Relaxed structures from a DFT study of these cases:
- an O vacancy with 2 N in place of 2 O beside it near the interface of amorphous SiO2 on amorphous InGaZnO4
- an O vacancy near the interface of amorphous SiO2 on amorphous InGaZnO4

They can include metastable forms and reference structures, such as a clean host or a free molecule. Learned potentials proposed many of the starting structures, and made any amorphous part.

A periodic cell (Ga20In20N2O147Si35Zn20, charge +4), relaxed in r2SCAN:
244
Lattice="11 0 0 0 11 0 0 0 26.3236" pbc="T T T"
O 6.858 4.51 0.029
O 7.574 9.934 0.228
Si 9.269 10.093 0.177
O 4.572 10.215 0.327
O 6.669 1.865 0.386
O 1.476 7.392 0.517
Zn 8.809 2.147 0.624
O 4.612 3.721 0.592
Zn 0.423 5.691 0.556
Ga 6.213 0.136 0.689
O 2.068 2.49 0.735
O 9.667 0.506 0.777
O 1.89 10.353 0.826
In 5.354 5.765 0.885
O 9.53 5.947 1.023
O 6.575 7.443 1.175
O 9.954 8.952 1.158
Ga 0.798 8.683 1.807
Zn 2.99 3.827 1.931
In 8.574 7.493 1.867
In 1.739 0.991 2.154
O 9.059 3.273 2.211
O 1.027 4.712 2.274
Zn 4.48 9.424 2.412
O 5.979 10.889 2.493
O 4.268 5.395 2.684
O 2.57 8.388 2.75
Ga 10.654 3.634 2.98
O 5.976 2.857 3.249
O 10.871 7.488 3.194
O 0.605 10.188 3.177
O 3.359 10.892 3.288
O 0.404 2.021 3.447
O 3.063 2.499 3.414
Zn 7.83 2.576 3.426
Zn 3.604 6.989 3.64
O 8.109 8.554 3.612
Zn 7.378 10.302 3.687
Ga 5.55 4.551 3.766
Zn 0.799 5.935 3.834
In 4.88 1.214 3.889
O 7.017 5.663 3.916
Ga 2.179 9.703 4.04
O 4.99 8.331 4.092
O 8.477 0.897 4.232
In 10.514 0.453 4.51
Zn 6.68 7.482 4.648
O 10.326 4.551 4.694
In 9.83 8.149 4.864
O 2.362 6.201 4.972
Ga 2.388 2.141 5.111
O 6.156 10.837 5.232
O 4.774 4.585 5.442
O 1.441 0.597 5.496
In 8.367 5.1 5.473
O 7.353 3.271 5.665
O 2.49 9.027 5.688
O 4.093 1.714 5.818
Zn 4.91 9.358 5.833
O 9.931 9.943 5.867
O 8.332 7.149 5.96
In 7.496 1.138 6.149
O 1.853 3.578 6.231
Ga 3.142 4.945 6.208
O 0.082 6.987 6.297
O 10.108 2.093 6.368
Ga 1.857 7.486 6.484
Zn 10.968 4.024 6.596
Ga 5.713 3.611 6.745
O 5.987 7.933 6.733
In 2.043 10.514 7.239
N 9.377 1.654 7.266
O 3.076 6.386 7.428
O 6.13 1.945 7.547
O 9.256 4.912 7.521
O 4.225 10.175 7.492
Ga 4.526 1.019 7.597
O 6.416 5.164 7.667
Ga 7.503 8.238 7.698
Zn 10.234 9.539 7.749
O 3.976 3.891 7.823
Ga 10.148 6.627 7.892
Zn 5.065 6.664 7.887
O 2.759 1.256 8.194
O 1.506 8.586 8.165
Ga 2.379 3.008 8.382
O 0.298 10.982 8.373
N 9.181 8.108 8.532
O 0.53 3.298 8.576
Ga 7.718 4.593 8.825
Zn 10.489 1.579 9.003
O 0.465 5.964 9.017
O 6.916 9.383 9.113
O 4.388 7.629 9.447
In 2.327 6.958 9.467
O 4.985 0.708 9.605
In 4.851 9.603 9.594
Zn 4.737 4.149 9.68
O 6.566 3.445 9.814
Ga 10.894 4.426 9.957
Zn 1.069 9.633 10.01
O 3.047 3.037 10.186
O 8.991 4.672 10.213
Ga 6.305 1.678 10.382
O 6.593 6.33 10.468
In 8.574 9.032 10.489
O 3.664 5.565 10.561
O 2.931 10.12 10.688
O 10.345 10.232 10.698
O 10.251 2.304 10.79
In 3.262 1.139 11.045
O 7.847 1.105 11.105
O 1.485 8.004 11.11
Ga 4.97 6.763 11.264
Ga 8.044 5.88 11.439
O 0.702 4.861 11.533
Zn 2.604 4.282 11.575
O 9.232 7.218 11.645
Ga 10.764 0.713 11.731
In 8.543 2.947 11.827
O 5.229 2.071 11.874
O 4.861 8.517 11.969
O 1.425 1.363 12.053
O 7.62 9.357 12.335
In 0.311 6.88 12.405
O 7.612 4.591 12.644
In 2.861 9.03 12.739
Zn 8 0.229 12.978
O 4.741 5.804 13.072
O 3.645 0.679 13.227
O 9.995 10.987 13.279
Si 5.128 1.343 13.372
O 2.339 7.013 13.406
Ga 5.878 9.178 13.446
O 6.126 0.062 13.509
Zn 0.667 4.134 13.504
O 2.589 4.369 13.495
Zn 8.618 8.062 13.458
O 10.349 5.539 13.733
O 10.485 8.357 13.685
O 8.39 2.1 13.768
Si 3.303 5.804 13.923
O 1.381 10.137 13.869
In 6.064 4.304 14.045
O 10.959 2.508 14.082
In 1.829 1.245 14.158
Si 10.808 9.85 14.166
O 5.329 2.497 14.443
O 6.912 7.9 14.381
O 4.219 9.183 14.5
Si 9.526 2.497 14.891
Si 9.815 5.459 15.276
O 9.143 3.989 15.422
O 3.576 5.798 15.5
O 6.438 5.483 15.57
O 8.777 6.673 15.554
Si 7.147 6.887 15.684
O 10.272 10.006 15.667
O 2.184 2.082 15.92
O 9.669 1.501 16.133
Si 4.136 9.736 16.066
O 0.146 5.562 16.157
O 5.429 10.675 16.248
O 2.813 10.623 16.381
O 7.896 10.709 16.681
Si 9.474 10.989 16.692
O 4.534 3.796 16.924
Si 3.719 5.183 17.012
O 6.691 7.607 17.038
Si 2.548 1.083 17.132
O 4.23 8.54 17.132
Si 6.502 0.228 17.322
O 6.373 1.847 17.378
O 2.228 4.969 17.613
Si 0.688 5.468 17.678
Si 5.042 2.621 17.912
Si 5.304 7.596 17.904
O 3.857 1.516 17.977
O 4.587 6.157 17.968
O 1.34 1.004 18.181
O 10.069 10.743 18.152
O 0.603 6.96 18.298
O 10.712 4.477 18.502
O 6.299 10.65 18.819
Si 0.015 0.715 19.04
O 10.112 2.035 19.286
O 5.376 3.235 19.369
O 5.744 8.142 19.362
O 2.578 8.029 19.705
Si 10.401 3.534 19.783
Si 1.101 7.362 19.777
Si 5.781 9.657 19.98
O 0.424 0.035 20.429
O 3.147 4.175 20.387
O 4.248 9.943 20.422
O 0.108 8.416 20.499
O 1.194 6.006 20.649
O 0.713 3.444 20.716
Si 4.716 3.94 20.65
O 9.161 4.105 20.686
O 5.346 5.409 20.942
Si 3.28 8.775 20.969
Si 1.77 4.577 21.106
Si 0.584 9.727 21.344
O 6.639 9.782 21.34
O 2.112 9.483 21.831
O 4.039 7.639 21.857
O 4.912 3.037 21.98
Si 5.034 6.411 22.166
Si 8.812 3.968 22.257
O 7.492 3.082 22.511
O 6.466 7.019 22.581
O 1.954 4.653 22.703
O 10.727 9.938 22.678
Si 6.65 10.404 22.849
O 5.993 0.877 22.882
Si 6.057 2.473 22.961
O 10.117 3.374 23.009
O 8.564 5.418 23.031
O 8.905 8.086 22.962
O 8.221 10.631 23.201
Si 7.892 6.887 23.277
O 4.398 5.525 23.41
Si 9.394 9.566 23.452
Si 2.937 4.987 23.912
O 5.936 9.492 23.979
O 5.73 2.928 24.498
Si 10.533 3.346 24.567
O 0.696 2.252 24.819
O 2.949 3.617 24.81
O 2.335 6.246 24.764
O 7.631 6.899 24.904
O 9.731 9.618 25.036
O 2.754 9.021 25.122
O 2.95 0.848 25.219
O 10.873 4.827 25.195
O 9.098 3.076 25.332
Si 2.198 2.309 25.43
In 8.697 5.187 25.632
In 6.187 8.369 25.616
Si 2.695 7.495 25.716
Si 3.022 10.393 25.961
Si 5.909 3.192 26.069
O 4.253 7.256 26.222

A periodic cell (Ga20In20N2O147Si35Zn20, charge +3, net moment 1 μB), relaxed in r2SCAN:
244
Lattice="11 0 0 0 11 0 0 0 26.3236" pbc="T T T"
O 6.864 4.519 0.031
O 7.576 9.96 0.233
Si 9.271 10.099 0.172
O 4.587 10.244 0.321
O 6.663 1.88 0.375
Zn 8.797 2.16 0.628
O 4.598 3.756 0.559
Zn 0.439 5.722 0.564
O 1.499 7.429 0.557
Ga 6.216 0.157 0.711
O 9.691 0.533 0.693
O 2.071 2.521 0.727
O 1.907 10.393 0.829
In 5.377 5.782 0.896
O 9.547 5.97 1.032
O 6.633 7.435 1.179
O 9.956 8.986 1.179
Zn 2.989 3.862 1.94
In 8.621 7.507 1.934
Ga 0.804 8.729 1.869
In 1.742 1.028 2.156
O 9.046 3.269 2.208
O 1.021 4.734 2.262
Zn 4.473 9.458 2.463
O 5.998 10.896 2.508
O 4.279 5.43 2.674
O 2.525 8.466 2.836
Ga 10.632 3.666 2.979
O 5.939 2.912 3.128
O 10.819 7.509 3.201
O 0.593 10.262 3.167
O 3.393 10.94 3.273
O 3.07 2.525 3.405
O 0.43 2.079 3.469
Zn 7.793 2.628 3.451
Zn 3.587 7.025 3.6
O 8.095 8.555 3.673
Zn 7.383 10.318 3.735
Ga 5.555 4.575 3.773
Zn 0.733 5.938 3.845
In 4.915 1.264 3.876
O 7.03 5.677 3.965
O 4.994 8.336 4.092
Ga 2.155 9.861 4.117
O 8.449 0.927 4.208
In 10.5 0.555 4.536
O 10.297 4.587 4.661
Zn 6.667 7.476 4.693
O 2.36 6.166 4.911
In 9.818 8.153 4.917
Ga 2.411 2.151 5.106
O 6.147 10.88 5.264
O 1.581 0.504 5.404
O 4.732 4.627 5.424
O 7.223 3.248 5.529
In 8.357 5.076 5.546
O 2.563 9.043 5.705
O 4.161 1.827 5.812
Zn 4.923 9.37 5.84
O 9.996 9.982 5.804
O 8.333 7.151 6.054
In 7.527 1.197 6.173
O 1.79 3.556 6.195
Ga 3.093 4.906 6.206
O 0.145 7.086 6.262
Ga 1.962 7.443 6.332
O 10.182 1.873 6.396
Zn 10.841 3.811 6.597
Ga 5.627 3.564 6.681
O 5.998 7.938 6.739
In 2.015 10.482 7.258
N 9.342 1.415 7.358
O 9.136 4.466 7.43
O 3.103 6.387 7.383
O 4.202 10.173 7.501
Ga 4.531 1.016 7.581
O 6.122 1.967 7.585
O 6.36 5.067 7.707
Ga 7.579 8.204 7.659
Zn 9.914 10.149 7.7
O 3.92 3.9 7.818
Zn 5.108 6.637 7.883
Ga 10.724 7.427 8.046
O 2.762 1.272 8.112
O 1.423 8.465 8.181
Ga 2.373 2.997 8.424
N 9.259 8.466 8.49
O 0.431 10.98 8.53
O 0.547 3.328 8.63
Ga 7.78 4.364 8.684
Zn 10.476 1.627 9.022
O 0.481 6.066 9.003
O 6.883 9.302 9.118
O 4.386 7.618 9.433
In 2.394 6.93 9.479
O 4.957 0.684 9.601
Zn 4.809 4.166 9.63
In 4.846 9.585 9.583
O 6.627 3.395 9.869
Ga 10.842 4.551 9.866
Zn 1.054 9.676 10.05
O 3.105 3.004 10.193
O 8.974 4.682 10.152
Ga 6.292 1.621 10.37
O 6.541 6.359 10.486
In 8.549 9.124 10.491
O 3.689 5.537 10.557
O 2.937 10.116 10.716
O 10.216 2.288 10.838
O 10.341 10.236 10.795
O 7.828 1.031 11.092
In 3.269 1.126 11.084
O 1.495 8.008 11.1
Ga 8.034 5.885 11.345
Ga 4.958 6.753 11.303
Zn 2.594 4.261 11.538
O 0.692 4.89 11.46
O 9.22 7.234 11.586
In 8.467 2.944 11.746
Ga 10.746 0.741 11.778
O 5.25 2.029 11.888
O 4.837 8.506 11.993
O 1.425 1.38 12.076
In 0.293 6.896 12.376
O 7.593 9.361 12.351
O 7.624 4.618 12.604
In 2.842 9.014 12.745
Zn 7.99 0.233 12.992
O 4.709 5.782 13.081
O 9.98 0.007 13.337
O 3.646 0.69 13.271
Si 5.136 1.341 13.4
Zn 0.598 4.098 13.352
O 2.315 6.996 13.409
Zn 8.598 8.038 13.414
O 2.538 4.348 13.461
Ga 5.869 9.174 13.455
O 6.125 0.056 13.563
O 8.374 2.123 13.726
O 10.348 5.544 13.706
O 10.462 8.358 13.675
Si 3.26 5.769 13.916
O 1.369 10.133 13.88
In 6.087 4.313 14
O 10.957 2.507 14.079
In 1.819 1.255 14.174
Si 10.795 9.844 14.178
O 5.342 2.517 14.447
O 6.905 7.885 14.379
O 4.204 9.174 14.512
Si 9.509 2.495 14.855
Si 9.821 5.451 15.248
O 9.14 3.986 15.399
O 3.539 5.758 15.494
O 8.776 6.655 15.541
O 6.427 5.468 15.558
Si 7.147 6.868 15.673
O 10.279 9.982 15.692
O 2.158 2.05 15.959
O 9.642 1.491 16.097
O 0.142 5.557 16.145
Si 4.123 9.718 16.075
O 5.406 10.669 16.264
O 2.797 10.589 16.416
O 7.882 10.699 16.66
Si 9.46 10.985 16.677
O 4.505 3.771 16.936
Si 3.703 5.164 17.008
O 6.699 7.58 17.037
O 4.236 8.517 17.134
Si 2.535 1.048 17.161
Si 6.497 0.218 17.318
O 6.362 1.835 17.388
O 2.215 4.973 17.63
Si 0.675 5.473 17.666
Si 5.025 2.602 17.92
Si 5.311 7.573 17.898
O 3.848 1.489 17.997
O 4.587 6.136 17.956
O 1.34 0.964 18.226
O 10.034 10.764 18.152
O 0.588 6.971 18.277
O 10.697 4.494 18.502
O 6.321 10.632 18.816
Si 10.987 0.715 19.05
O 10.108 2.053 19.278
O 5.361 3.222 19.375
O 5.75 8.124 19.358
O 2.569 8.044 19.673
Si 10.393 3.55 19.782
Si 1.095 7.371 19.752
Si 5.791 9.642 19.973
O 3.136 4.159 20.412
O 4.254 9.941 20.394
O 0.35 0.041 20.456
O 0.104 8.418 20.485
O 1.2 6.016 20.619
O 0.7 3.463 20.722
Si 4.708 3.929 20.658
O 9.149 4.109 20.684
O 5.333 5.402 20.934
Si 3.275 8.782 20.939
Si 1.76 4.593 21.113
Si 0.57 9.723 21.346
O 6.636 9.777 21.338
O 4.025 7.64 21.827
O 2.113 9.504 21.796
O 4.918 3.025 21.983
Si 5.02 6.415 22.152
Si 8.807 3.968 22.257
O 7.498 3.064 22.502
O 6.454 7.021 22.556
O 1.929 4.714 22.709
O 10.747 9.893 22.705
O 6.003 0.868 22.896
O 8.89 8.074 22.935
Si 6.665 10.396 22.851
Si 6.064 2.466 22.967
O 10.117 3.391 23.01
O 8.543 5.418 23.01
O 8.242 10.627 23.176
Si 7.873 6.882 23.265
O 4.382 5.541 23.398
Si 9.391 9.54 23.451
Si 2.924 5.017 23.92
O 5.97 9.471 23.976
O 5.737 2.943 24.493
Si 10.531 3.373 24.572
O 0.693 2.276 24.815
O 2.942 3.631 24.786
O 2.352 6.269 24.799
O 7.617 6.895 24.888
O 9.699 9.561 25.038
O 2.767 9.044 25.134
O 2.954 0.872 25.209
O 10.877 4.856 25.192
O 9.098 3.107 25.336
Si 2.197 2.329 25.427
In 6.215 8.389 25.649
In 8.7 5.213 25.657
Si 2.711 7.526 25.751
Si 3.035 10.422 25.968
Si 5.904 3.211 26.068
O 4.272 7.289 26.249

A periodic cell (Ga20In20N2O147Si35Zn20, charge +2), relaxed in r2SCAN:
244
Lattice="11 0 0 0 11 0 0 0 26.3236" pbc="T T T"
O 6.813 4.559 0.051
Si 9.237 10.137 0.137
O 7.539 10.003 0.231
O 6.62 1.92 0.396
O 4.524 10.316 0.385
O 9.667 0.588 0.579
Zn 8.751 2.198 0.647
O 4.551 3.8 0.588
Zn 0.442 5.785 0.553
O 1.489 7.486 0.568
Ga 6.181 0.193 0.734
O 1.992 2.551 0.763
O 1.838 10.443 0.877
In 5.353 5.829 0.951
O 9.558 6.021 1.065
O 6.668 7.446 1.16
O 9.949 9.06 1.159
Ga 0.789 8.827 1.876
Zn 2.947 3.922 1.952
In 8.648 7.571 1.963
In 1.68 1.088 2.236
O 9.036 3.326 2.193
O 1.044 4.82 2.241
Zn 4.431 9.539 2.48
O 5.992 10.959 2.536
O 4.256 5.501 2.717
O 2.515 8.543 2.827
Ga 10.636 3.756 2.939
O 5.947 2.985 3.162
O 10.806 7.619 3.194
O 3.365 0.006 3.325
O 0.531 10.348 3.269
O 3.062 2.572 3.385
O 0.386 2.174 3.525
Zn 7.812 2.724 3.5
O 8.106 8.688 3.635
Zn 3.559 7.108 3.664
Ga 5.557 4.651 3.8
Zn 0.752 6.058 3.849
Zn 7.414 10.45 3.768
In 4.922 1.325 3.891
O 7.032 5.773 3.858
O 4.998 8.414 4.082
Ga 2.119 9.906 4.131
O 8.481 1.036 4.264
O 10.313 4.752 4.537
Zn 6.688 7.565 4.627
In 10.508 0.751 4.804
In 9.84 8.36 4.901
O 2.332 6.311 4.965
Ga 2.433 2.249 5.111
O 6.206 10.969 5.306
In 8.41 5.192 5.407
O 1.558 0.643 5.476
O 7.267 3.406 5.529
O 4.781 4.774 5.474
O 2.506 9.121 5.709
O 4.171 1.918 5.792
Zn 4.976 9.421 5.816
O 8.329 7.26 5.93
O 9.832 10.124 5.971
O 1.828 3.703 6.081
In 7.611 1.309 6.24
Ga 3.103 5.025 6.202
O 0.097 7.226 6.28
O 9.923 2.33 6.431
Zn 10.962 3.952 6.512
Ga 1.893 7.585 6.503
Ga 5.643 3.645 6.709
O 5.973 7.9 6.725
O 9.438 5.015 7.323
In 2.061 10.567 7.286
O 3.109 6.454 7.402
O 4.254 10.224 7.436
Ga 4.561 1.062 7.553
O 6.1 2.028 7.551
Ga 7.541 8.206 7.64
N 9 2.147 7.65
O 6.55 4.915 7.838
Ga 10.2 6.691 7.847
Zn 10.179 9.67 7.841
O 3.993 4.01 7.88
Zn 5.121 6.607 7.878
O 2.815 1.343 8.102
O 1.649 8.613 8.222
Ga 8.129 3.859 8.41
N 9.203 8.138 8.515
O 0.377 10.995 8.453
Ga 2.538 3.056 8.595
O 0.692 3.313 8.63
Zn 10.474 1.631 8.87
O 0.509 6.043 8.99
O 6.902 9.299 9.09
In 2.396 6.931 9.46
O 4.451 7.581 9.453
In 4.835 9.561 9.483
O 4.979 0.64 9.569
Zn 5.298 4.416 9.592
O 6.902 3.174 9.888
Ga 10.975 4.48 9.877
O 9.092 4.559 9.986
Zn 1.125 9.575 10.006
O 3.191 2.92 10.321
Ga 6.356 1.465 10.368
O 3.691 5.51 10.517
O 6.404 6.029 10.493
In 8.55 9.001 10.477
O 2.997 10.037 10.704
O 10.381 10.042 10.728
O 10.264 2.161 10.789
O 7.886 0.794 11.069
In 3.322 1.039 11.117
Ga 8.051 5.681 11.15
O 1.539 7.94 11.144
Ga 4.914 6.694 11.339
O 0.779 4.824 11.477
O 9.165 7.064 11.547
In 8.484 2.787 11.626
Zn 2.738 4.236 11.585
Ga 10.745 0.588 11.67
O 5.37 1.887 11.916
O 1.432 1.153 12.058
O 4.832 8.4 12.064
In 0.296 6.799 12.345
O 7.578 9.209 12.34
O 7.713 4.494 12.521
In 2.838 8.91 12.761
Zn 8.005 0.096 12.963
O 4.717 5.671 13.1
O 3.684 0.636 13.295
Zn 0.636 3.997 13.32
O 9.998 10.888 13.267
Si 5.197 1.243 13.434
O 2.328 6.892 13.433
Zn 8.565 7.848 13.361
O 2.57 4.249 13.509
Ga 5.875 9.072 13.493
O 10.428 8.243 13.623
O 6.164 10.939 13.629
O 8.395 2.016 13.654
O 10.392 5.447 13.698
In 6.178 4.208 13.916
O 1.363 9.994 13.927
Si 3.277 5.676 13.953
In 1.801 1.129 14.141
O 10.985 2.413 14.053
Si 10.769 9.723 14.137
O 6.907 7.792 14.42
O 5.413 2.439 14.46
O 4.199 9.1 14.549
Si 9.518 2.391 14.784
Si 9.836 5.336 15.22
O 9.143 3.875 15.35
O 6.436 5.346 15.519
O 3.54 5.716 15.536
O 8.787 6.533 15.527
O 10.195 9.859 15.637
Si 7.159 6.74 15.677
O 2.182 1.92 15.925
O 9.639 1.387 16.033
O 0.139 5.438 16.147
Si 4.123 9.638 16.105
O 5.37 10.639 16.292
O 2.78 10.462 16.492
Si 9.435 10.896 16.631
O 7.853 10.644 16.677
O 4.472 3.703 16.963
Si 3.695 5.107 17.038
O 6.737 7.419 17.071
Si 2.531 0.956 17.159
O 4.298 8.436 17.156
Si 6.475 0.172 17.334
O 6.347 1.788 17.433
O 2.205 4.932 17.668
Si 0.654 5.393 17.67
Si 4.994 2.539 17.945
Si 5.35 7.476 17.924
O 3.831 1.414 18.012
O 4.59 6.058 18.002
O 10.044 10.69 18.098
O 1.325 0.934 18.219
O 0.516 6.894 18.273
O 10.689 4.406 18.511
O 6.305 10.573 18.829
Si 10.968 0.649 19.014
O 10.082 1.976 19.273
O 5.302 3.163 19.409
O 5.778 8.056 19.38
Si 1.022 7.305 19.744
O 2.499 7.969 19.653
Si 10.369 3.469 19.788
Si 5.757 9.584 19.972
O 4.202 9.859 20.337
O 0.322 10.972 20.422
O 3.092 4.149 20.455
O 0.042 8.361 20.481
O 1.117 5.961 20.629
Si 4.662 3.893 20.684
O 9.107 4.021 20.665
O 0.663 3.401 20.753
Si 3.22 8.715 20.903
O 5.318 5.354 20.956
Si 1.702 4.555 21.145
Si 0.526 9.668 21.328
O 6.555 9.769 21.359
O 3.971 7.584 21.798
O 2.069 9.442 21.771
O 4.86 2.996 22.015
Si 8.757 3.952 22.242
Si 4.979 6.38 22.156
O 7.446 3.058 22.522
O 6.39 7.02 22.577
O 1.865 4.713 22.74
O 10.711 9.867 22.689
O 5.96 0.867 22.945
O 8.5 5.431 22.906
O 8.828 8.08 22.886
Si 6.623 10.398 22.863
Si 6.015 2.467 23.005
O 10.065 3.404 23.021
O 8.209 10.636 23.139
Si 7.837 6.87 23.232
O 4.331 5.52 23.403
Si 9.341 9.532 23.422
Si 2.868 5.036 23.945
O 5.951 9.47 23.998
O 5.686 2.966 24.521
Si 10.476 3.417 24.583
O 0.634 2.316 24.832
O 2.878 3.667 24.835
O 2.329 6.32 24.804
O 7.622 6.881 24.861
O 9.622 9.534 25.012
O 2.888 0.911 25.246
O 10.833 4.902 25.193
O 2.743 9.098 25.172
O 9.043 3.163 25.351
Si 2.126 2.364 25.47
In 8.668 5.247 25.732
In 6.24 8.385 25.653
Si 2.7 7.571 25.768
Si 2.981 10.472 26.023
Si 5.854 3.25 26.097
O 4.266 7.323 26.251

A periodic cell (Ga20In20N2O147Si35Zn20, charge +1, net moment 1 μB), relaxed in r2SCAN:
244
Lattice="11 0 0 0 11 0 0 0 26.3236" pbc="T T T"
O 6.823 4.576 0.042
Si 9.264 10.127 0.108
O 7.567 10.013 0.188
O 4.616 10.318 0.217
O 6.655 1.927 0.413
O 9.71 0.589 0.493
O 1.504 7.499 0.54
Zn 8.773 2.18 0.598
O 4.577 3.792 0.591
Zn 0.422 5.817 0.559
Ga 6.205 0.192 0.726
O 2.055 2.544 0.761
In 5.352 5.844 0.936
O 1.942 10.444 0.86
O 9.528 6.056 1.036
O 6.633 7.49 1.149
O 9.956 9.076 1.169
In 8.612 7.6 1.944
Ga 0.844 8.808 1.876
Zn 2.964 3.916 1.97
O 9.024 3.308 2.147
In 1.78 1.062 2.234
O 1.031 4.797 2.207
O 5.997 10.896 2.51
Zn 4.538 9.481 2.63
O 4.238 5.489 2.683
O 2.62 8.517 2.826
Ga 10.642 3.7 2.866
O 10.878 7.585 3.126
O 5.947 2.947 3.173
O 0.625 10.315 3.233
O 0.399 2.123 3.44
O 3.087 2.567 3.426
Zn 7.807 2.642 3.438
O 3.42 10.989 3.353
Zn 3.622 7.079 3.739
O 8.11 8.643 3.675
Ga 5.522 4.625 3.776
Zn 0.771 6.013 3.838
Zn 7.412 10.411 3.784
O 6.962 5.777 3.893
In 4.945 1.308 3.992
Ga 2.184 9.864 4.138
O 8.519 0.99 4.203
O 5.064 8.349 4.221
O 10.269 4.677 4.472
In 10.56 0.706 4.748
In 9.9 8.298 4.839
O 2.332 6.275 4.95
Zn 6.788 7.558 4.862
Ga 2.438 2.26 5.15
O 6.185 0.013 5.252
O 4.715 4.668 5.417
In 8.339 5.093 5.367
O 1.587 0.646 5.522
O 7.281 3.304 5.567
O 2.581 9.107 5.724
O 4.104 1.836 5.91
O 8.552 7.064 5.908
Zn 5.034 9.468 5.911
O 10.006 10.05 5.872
O 1.706 3.697 6.053
In 7.768 1.286 6.238
Zn 10.777 3.83 6.234
Ga 3.057 5.01 6.233
O 0.131 7.211 6.219
O 9.934 2.051 6.484
Ga 1.895 7.585 6.516
Ga 5.591 3.666 6.748
O 6.196 8.136 6.875
In 2.169 10.555 7.307
O 9.343 4.85 7.363
O 3.15 6.507 7.379
O 6.116 2.057 7.55
Ga 9.937 6.809 7.641
O 4.292 10.242 7.567
Ga 4.585 1.067 7.695
O 3.889 4.024 7.721
O 6.468 5.11 7.667
Zn 10.186 9.741 7.792
Zn 5.242 6.704 7.938
N 7.707 10.971 7.943
Ga 7.444 8.958 7.998
Zn 10.933 1.777 8.103
O 1.645 8.668 8.23
O 0.44 0.029 8.389
O 2.858 1.357 8.442
N 9.154 8.315 8.536
Ga 7.881 4.407 8.606
Ga 2.64 3.179 8.701
O 0.781 3.341 8.845
O 0.379 6.17 8.76
In 2.287 6.984 9.421
Ga 7.025 1 9.489
O 4.433 7.548 9.486
O 5.188 0.657 9.702
O 7.19 2.986 9.69
Ga 10.819 4.711 9.709
O 6.8 9.021 9.748
In 4.806 9.534 9.858
O 8.975 4.997 9.969
Zn 1.078 9.617 10.03
O 3.527 3.121 10.384
Zn 5.414 3.738 10.541
O 6.218 5.614 10.693
O 3.265 5.707 10.715
In 8.66 9.123 10.74
O 10.425 10.273 10.715
O 2.942 10.09 10.751
In 3.222 1.113 10.88
O 7.96 0.607 11.03
O 9.987 2.56 11.247
O 1.446 8.016 11.173
O 0.606 4.957 11.343
Ga 4.756 6.622 11.296
Ga 7.963 5.769 11.373
Ga 10.654 0.857 11.64
Zn 2.459 4.247 11.607
O 9.051 7.179 11.735
O 1.37 1.558 11.846
In 7.994 2.636 11.775
O 4.801 8.382 12.042
O 5.844 2.505 12.102
In 0.299 6.831 12.442
Zn 10.768 3.769 12.64
O 7.65 9.282 12.65
O 7.771 4.532 12.7
In 2.773 8.883 12.796
O 3.718 1.169 12.942
Zn 8.01 0.131 13.144
O 4.609 5.585 13.108
O 10.039 0.036 13.238
Si 5.254 1.526 13.343
O 6.022 0.091 13.393
O 2.44 4.112 13.519
O 2.267 6.827 13.474
Ga 5.864 9.149 13.461
Zn 8.63 7.91 13.648
O 10.528 8.402 13.642
O 10.328 5.437 13.658
O 1.462 10.235 13.773
In 1.938 1.819 13.936
O 8.301 1.978 13.87
Si 3.163 5.539 13.949
In 6.108 4.248 13.987
O 10.918 2.571 14.116
Si 10.901 9.92 14.077
O 6.754 7.824 14.509
O 4.175 9.232 14.471
O 5.345 2.478 14.618
Si 9.486 2.447 14.896
Si 9.808 5.361 15.186
O 9.08 3.94 15.426
O 8.741 6.599 15.411
O 3.475 5.61 15.527
O 6.403 5.353 15.609
O 10.338 10.031 15.602
Si 7.098 6.762 15.704
O 2.262 1.945 15.89
O 0.079 5.54 16.145
Si 4.151 9.682 16.056
O 9.694 1.504 16.18
O 5.433 10.648 16.218
O 2.812 10.451 16.521
O 7.92 10.683 16.61
Si 9.511 10.963 16.634
O 4.459 3.709 17.046
O 4.365 8.432 17.044
Si 2.551 0.963 17.108
Si 3.649 5.09 17.052
O 6.784 7.38 17.158
Si 6.526 0.178 17.275
O 6.37 1.786 17.43
O 2.151 4.927 17.674
Si 0.614 5.436 17.655
Si 5.341 7.478 17.909
O 3.848 1.385 18.003
Si 5.008 2.511 17.961
O 4.521 6.092 17.99
O 10.055 10.695 18.122
O 1.323 0.978 18.155
O 0.53 6.937 18.272
O 10.635 4.465 18.504
O 6.347 10.538 18.756
Si 10.998 0.678 18.998
O 10.104 2 19.276
O 5.337 3.095 19.443
O 5.719 8.068 19.377
O 2.533 8.049 19.618
Si 1.072 7.348 19.725
Si 10.356 3.504 19.772
Si 5.783 9.604 19.936
O 0.387 0.005 20.404
O 3.107 4.092 20.434
O 4.245 9.919 20.355
O 0.084 8.385 20.48
O 1.219 6.005 20.605
O 0.656 3.459 20.726
Si 4.678 3.862 20.684
O 9.098 4.04 20.671
O 5.304 5.342 20.923
Si 3.259 8.76 20.888
Si 1.735 4.572 21.114
Si 0.566 9.7 21.316
O 6.623 9.802 21.299
O 3.991 7.601 21.764
O 2.107 9.472 21.77
O 4.878 3.006 22.042
Si 4.993 6.388 22.115
Si 8.773 3.961 22.252
O 7.47 3.056 22.533
O 6.424 7.01 22.494
O 1.898 4.713 22.712
O 10.731 9.886 22.667
Si 6.658 10.392 22.821
O 5.992 0.861 22.931
O 8.508 5.429 22.945
O 8.857 8.071 22.865
Si 6.04 2.46 23.014
O 10.096 3.421 23.011
O 8.238 10.627 23.138
Si 7.837 6.885 23.221
O 4.352 5.547 23.379
Si 9.371 9.521 23.408
Si 2.889 5.056 23.921
O 5.976 9.42 23.905
O 5.715 2.946 24.534
Si 10.498 3.449 24.578
O 0.66 2.358 24.844
O 2.905 3.697 24.827
O 2.327 6.344 24.756
O 7.584 6.913 24.841
O 9.662 9.494 24.995
O 2.756 9.108 25.126
O 2.905 0.929 25.202
O 10.839 4.939 25.182
O 9.059 3.191 25.329
Si 2.162 2.384 25.464
In 6.189 8.438 25.639
In 8.661 5.277 25.692
Si 2.706 7.585 25.729
Si 3.042 10.484 25.969
Si 5.881 3.251 26.108
O 4.268 7.317 26.203
